First-principles data

| crystal | space group | theory | remark | formation energy [eV/atom] |
|---|---|---|---|---|
| AuBCa₂ | R3m | mBEEF | doubtful: it includes the strain energy of another functional's geometry | -0.2 |
| AlHf₂Si₂ | Immm | r2SCAN | - | -0.7 |
| CrIn2SbO8 | Cmmm | HSE06 | - | -1.4 |
| AlC₃NSn₃ | Pm | PET-OMat-S (machine-learned potential) | - | 0.4 |